## ThC2O6 in No. 15
r2SCAN with spin–orbit coupling results
valence-band spin splitting: 0.00 meV
linear-in-k valence-band spin-splitting parameter: 0.00 eV Å
conduction-band spin splitting: 0.00 meV
linear spin-splitting coefficient of the conduction band: 0.00 eV Å